DFT results

Task: estimate the r²SCAN result for a freestanding 0.37-nm-thick (101)-oriented thin film of CuAl2 (space group I4/mcm, No. 140) (6 atomic layers thick, terminated on each side by Al 0.34 Å above the next Cu plane before relaxation, current in the [010] direction at 300 K) (remark: not checked against measurements).
Answer: conductance per unit width in the ballistic limit 4.21 G₀/nm, conductance per unit cross-section in the ballistic limit 0.872 ×10¹⁵ S/m², ballistic conductance per unit area relative to bulk 0.939 and (σ/τ)/(σ/τ)_bulk at equal constant τ 0.628

Q: What does HSE06 (relaxed in HSE06) give for the Cl-for-O substitution in amorphous In-Ga oxide with 3 In to every 1 Ga (O site, first-shell In at 2.15, 2.16, 2.17 and 2.21 Å in the undefected cell) (remark: a learned potential made the glass; not checked against measurements; one site in one model)?
A: The trap depth E_c − E_t (1+/1-) is -0.73 eV.

Q: What does r²SCAN give for C on O's site with added F near the interface of amorphous Al2O3 on amorphous InGaZnO4 (6.3 Å into the amorphous InGaZnO4 from interface 2) (remark: one site in one model; the glass itself may hold the carrier; includes a wider rearrangement of the stack; the same calculation in HSE06 missed its lab check)?
A: The +4/+3 CTL referenced to the VBM of amorphous InGaZnO4 is 0.58 eV.

Q: What does rev-vdW-DF2//r2SCAN+rVV10 give for CF2/α-quartz SiO2(0001), geminal silanol density 9.7 nm⁻² (coverage 0.70 per nm², reacted: CHOF2 (with OH from the surface, on Si)) (remark: the same calculation in r2SCAN+rVV10 missed its lab check; other products may be lower)?
A: The adsorption energy of the reacted state relative to the gas-phase molecule (negative if exothermic) is -1.23 eV.

Task: estimate the PBE0-D3(BJ)/SMD//B3LYP-D4 result for the breaking of the Si-O bond in a cluster model of SiO2, Si(OSiH3)(OH)2-OSiH3, by aqueous H2O2 along a pathway that preserves the latter's O-O bond (microsolvated by 3 extra waters, 1 mol/L etchant, associative route) (remark: this method missed its lab check).
Answer: effective activation Gibbs energy at 25 °C (maximum rise above the lowest preceding minimum, reactants included) 86.3 kJ mol⁻¹ and log₁₀(k_TST/s⁻¹) per bond (25 °C, [etchant] = 1 M) -2.3

Q: What does PBEsol ΔSCF on r2SCAN+rVV10 geometries give for an O atom (bonded to C, and to Hf of the surface; one of 2 alike) of intact adsorbed CO2 on bare monoclinic HfO2(-111) (coverage 0.76 per nm²) (remark: not checked against measurements)?
A: The O 1s binding energy shift relative to O bonded to C in gas-phase CO2 is -4.64 eV.

Q: What does rev-vdW-DF2 give for the reaction IrCl(CO)3(g) + HCOOH(g) → Ir(s) + CO2(g) + 3 CO(g) + 1/2 H2(g) + HCl(g) (remark: this method missed its lab check, putting depositions too far uphill)?
A: The reaction energy from total electronic energies is 1.95 eV, the Δ_rG at 200 °C, p_i = 1 bar for every gas is -0.54 eV, the Δ_rG at 300 °C, p_i = 1 bar for every gas is -0.99 eV and the Δ_rG at 400 °C, p_i = 1 bar for every gas is -1.44 eV.

Q: What does scalar-relativistic CCSD(T) give for an isolated pair of neutral Mg and Xe atoms (lowest electronic state found, head-on collision, by centre-of-mass energy) (remark: not checked against measurements)?
A: The r_min at 1000 eV is 0.540 angstrom and the r_min at 3000 eV is 0.3608 angstrom.

Task: estimate the r²SCAN result for an In atom (bonded to 6 O; 3.02 Å from the defect) at interstitial H (charge -1; as a hydroxyl; nearest metals Zn at 2.6 Å, In at 2.7 Å, In at 2.8 Å, Zn at 2.9 Å and Zn at 2.9 Å) in a-InZnO (In:Zn = 1:3) (remark: not checked against measurements; a learned potential made the glass; it may ionize in a larger cell; metals trap two of the electrons, and in HSE06 such forms are almost never as stable as charge +1; without the cell's charged background, about 0.2 eV higher per unit of positive charge; with the core hole its sign may differ).
Answer: initial-state In 1s core-level binding energy shift relative to the In average in the defect-free film -0.15 eV and initial-state In 1s core-level binding energy shift relative to the same atom in the defect-free structure 0.13 eV

Task: estimate the LAK result for a stack of orthorhombic Hf0.5Zr0.5O2 between W(001) electrodes with 6.0 more O per nm² (remark: one small model of the interface).
Answer: areal Bader electron transfer to the metal gate (positive = gate gains electrons) -7.61 per nm²

Task: estimate the r2SCAN with HSE06 band edges + a hydrogenic model with r2SCAN's band mass result for Br on O's site in rutile SnO2 (space group P42/mnm) (remark: the host's gap may be too narrow; this method missed its lab check).
Answer: trap level E_t − E_v (1+/0) 2.83 eV and donor ionization energy (1+/0) 0.02 eV

Q: What does harmonic transition-state theory on RPBE//rev-vdW-DF2 give for the reaction Rh(acac)3* → Rh(acac)2* + acac* on Si-terminated MnP-type RhSi(011) (axes b < a < c) (acac: acetylacetonate) (remark: the path may rise further; only an estimate, as no saddle converged; the reactant is unbound in this method, so this means little)?
A: The log₁₀ of the forward rate constant k_f (s⁻¹) at 200 °C is 11.6, the log₁₀ of the forward rate constant k_f (s⁻¹) at 300 °C is 12.0 and the log₁₀ of the forward rate constant k_f (s⁻¹) at 400 °C is 12.4.

Q: What does harmonic transition-state theory on r2SCAN+rVV10//rev-vdW-DF2 give for the reaction Hf(Cp)* → Hf* + (Cp)* on Hf/N-terminated HfN(100) (remark: the same calculation in rev-vdW-DF2 missed its lab check on barriers; the program warned about an electronic state; the saddle has no imaginary mode on a rigid slab; close to its periodic image, so may depend on the cell's size; a much lower path may exist)?
A: The log₁₀ of the forward rate constant k_f (s⁻¹) at 200 °C is -4.7, the log₁₀ of the forward rate constant k_f (s⁻¹) at 300 °C is -1.7, the log₁₀ of the forward rate constant k_f (s⁻¹) at 400 °C is 0.5 and the log10 of the reverse rate constant in s⁻¹ at 300 °C, per site at unit coverages is 7.1.

Q: What does LDA on r2SCAN+rVV10 geometries give for La-for-Hf substitution at the (010)-plane 180° ferroelectric domain wall in o-phase (Pca2_1) Hf0.5Zr0.5O2 (tetragonal distortion pattern retained, polar layers in registry, cations ordered in alternating (001) planes, q = -1, defect at fractional coordinates (0, 0, 0) of the nonpolar parent, 53 Å² of wall per defect, wall migration without O atoms leaving their cation tetrahedra) (remark: not checked against measurements)?
A: The barrier to domain-wall motion in the defect-free reference, same wall area is 0.080 eV.

Q: What does ωB97M-V/SMD//B3LYP-D4 give for the oxidation of the Ge-H bond in the SiGe cluster model Ge(SiH3)2(OH)-H by aqueous peracetic acid (extra explicit H2O: 3, etchant: 1 mol/L, mechanism: one-step oxidation) (remark: this method missed its lab check; probably too high, as this functional overestimates saddles with a long O-O bond)?
A: The electronic energy of the transition state relative to the separated reactants (Ge-O forms, H-O forms, Ge-H breaks, O-O breaks and 2 H transfers) is 78.7 kJ/mol.

Task: estimate the r2SCAN-D4 on a saddle from the learned potential OrbMol-v2 result for the gas-phase oxidative addition TaHCp2 + H2 → TaH3Cp2 (remark: not checked against measurements; DFT didn't confirm this saddle; strong spin-orbit coupling is left out).
Answer: transition-state electronic energy relative to the separated reactants (triplet path) 252.5 kJ/mol

Task: estimate the HSE06 result for defect complex of an oxygen vacancy and an added fluorine atom near the a-HfO2/a-SiO2 heterointerface (depth in a-HfO2 = 0.3 Å, relative to interface 1) (remark: one site in one model; not checked against measurements).
Answer: F binding energy at fixed charge state q = 0 (free-atom reference, positive = bound) 4.28 eV and detachment energy of fluorine as a free atom when the Fermi level lies at the conduction band edge of amorphous HfO2 7.39 eV

Q: What does PW6B95-D3(BJ)//ωB97X-D3(BJ) give for SiCl4 + BH3 → SiHCl3 + BH2Cl (gas-phase ligand exchange) (remark: not checked against measurements)?
A: The reaction enthalpy ΔH_r (298 K) is -15.3 kJ mol⁻¹.

Task: estimate the r2SCAN-D4//ωB97X-D3(BJ) result for gaseous GaMeCl2 (name: dichloro(methyl)gallium) (remark: this method's mean absolute error is over its lab check's limit).
Answer: IP_vert 10.55 eV

Task: estimate the HSE06 (relaxed in HSE06) result for amorphous indium gallium zinc oxide (In:Ga:Zn = 5:1:6 in atomic ratio) with interstitial oxygen (at a site where it rests at charge 0 as a peroxide ion, with O bonded to In at 2.17 Å, Zn at 2.21 Å, In at 2.55 Å, and O bonded to In at 2.13 Å, In at 2.38 Å, In at 2.41 Å) (remark: a learned potential made the glass; not checked against measurements, and a related check on crystals missed; the RPA puts such levels lower in energy; one site in one model).
Answer: trap depth E_c − E_t (0/2-) 0.53 eV

Task: estimate the r²SCAN result for P21/c monoclinic ZrO2 with cation-site Sc (6.25%) and anion-site F (3.12%) (fully relaxed, single Zr30Sc2O62F2 SQS) (remark: not checked against measurements).
Answer: theoretical band gap (counting any defect levels) 4.2 eV

Q: What does rev-vdW-DF2 give for Ge in place of one Ru atom in the top plane of the Ru(0001) surface (remark: this method missed its lab check on pure metals)?
A: The E_f(Ge_Ru) with respect to solid Ge and Ru is -1.51 eV and the segregation energy E_seg with respect to the same type of site at a depth of 4.2 Å (negative if this site is favoured) is -1.82 eV.

Task: estimate the PBEsol ΔSCF on HSE06 geometries result for a Si atom (bonded to 4 Si at 2.35 to 2.36 Å; 8.6 Å into the Si from the interface) in a stack of SiO2/Si(110) (remark: atoms' shifts narrowly missed their lab check; one small model of the interface; the frozen core made Si's shifts 12% too large in test molecules).
Answer: Si 2p core-level shift with respect to the mean binding energy in the silicon interior 0.00 eV, Si 2p BE shift due to initial-state effects, relative to the average BE inside the Si 0.00 eV and final-state screening component of the Si 2p XPS shift from the mean line in the bulk-like region of the Si 0.00 eV

Q: What does PBEsol on r2SCAN+rVV10 geometries give for perovskite-structured CaHfO3 (space group Pnma, zero stress, pseudocubic axes with a ≤ b ≤ c) (remark: not checked against measurements)?
A: The average BEC of O along a is -2.64 e, the site-averaged b-axis Born effective charge of oxygen is -2.69 e and the mean O Born charge Z* parallel to the c axis is -2.69 e.

Task: estimate the CCSD(T)//ωB97X-D3(BJ) result for dissociative electron capture by ZrBr yielding Zr⁻ + Br in the gas phase (remark: not checked against measurements; includes a large, rough spin-orbit shift; a ground state's spin is unsure; an atom's spin-orbit lowering may be too small).
Answer: thermodynamic energy threshold E_thr at 0 K 3.51 eV

Q: What does optB88-vdW//rev-vdW-DF2 give for the dissociation of adsorbed CH3CHCH into adsorbed CH2CHCH and H on the Ni/Si-terminated NiSi(111) surface (remark: the same calculation in rev-vdW-DF2 missed its lab check)?
A: The E_a from the adsorbed reactant is 1.60 eV.

Q: What does DLPNO-CCSD(T)/CBS//B3LYP-D4 plus ωB97M-V/SMD solvation give for aqueous Si–N hydrolysis of the SiH(OH)2-NHSiH3 cluster model of SiN_x with water as the attacking species (direct pathway with no adduct intermediate, in pure water, 3 extra water molecules treated explicitly) (remark: this method missed its lab check)?
A: The Gibbs free energy of the reactant complex relative to the separated reactants at 25 °C is 16.5 kJ mol⁻¹, the ΔG‡ relative to separated reactants (Si–O forming, Si–N breaking, 3 H transfers, 25 °C) is 91.8 kJ mol⁻¹ and the ΔG(separated reactants → product complex) at 25 °C is -14.0 kJ mol⁻¹.

Q: What does ωB97X-D3(BJ) give for gaseous InMe2(OAc)⁻ (doublet, rearranged, anion of: (acetato)dimethylindium)?
A: The In partial atomic charge (Hirshfeld) is 0.23 e and the unpaired spin population on indium from Hirshfeld analysis is 0.73.

Task: estimate the harmonic transition-state theory on r2SCAN+rVV10//rev-vdW-DF2 result for the reaction Al(CH3)3* + MoO2F2* → Al(CH3)3F* + MoO2F* on Mo(110) (remark: the same calculation in rev-vdW-DF2 missed its lab check on barriers; only an estimate, as no saddle converged; further bonds break past the saddle).
Answer: log₁₀(k_1/s⁻¹), forward step, per site with θ = 1 for each adsorbed reactant, T = 200 °C 8.9, log₁₀(k_1/s⁻¹), forward step, per site with θ = 1 for each adsorbed reactant, T = 300 °C 9.7, log₁₀(k_1/s⁻¹), forward step, per site with θ = 1 for each adsorbed reactant, T = 400 °C 10.3 and log10 of the reverse rate constant in s⁻¹ at 300 °C, per site at unit coverages 7.6

Task: estimate the scalar-relativistic r2SCAN result for the isolated neutral Fe–Y diatomic system (lowest electronic state found, head-on collision, vs. center-of-mass energy) (remark: not checked against measurements).
Answer: r_min at 1 eV 1.613 angstrom, r_min at 3 eV 1.532 angstrom, r_min at 10 eV 1.390 angstrom, r_min at 30 eV 1.217 angstrom, r_min at 100 eV 0.996 angstrom and r_min at 300 eV 0.796 angstrom

Task: estimate the B2GP-PLYP-D3(BJ)//ωB97X-D3(BJ) result for the gas-phase dissociation SiBr(OMe)3 → Si(OMe)3 + Br (remark: not checked against measurements).
Answer: dissociation energy at 0 K 4.38 eV

Q: What does PBEsol give for Pd on Pt's site in Pt (space group Fm-3m) (remark: this method missed its lab check)?
A: The Ω_rel is -0.6 Å³, the strain derivative of the formation energy under tensile biaxial strain in the (111) plane is 9 meV/% and the formation energy change per unit tensile strain under [100] uniaxial stress is 2 meV/%.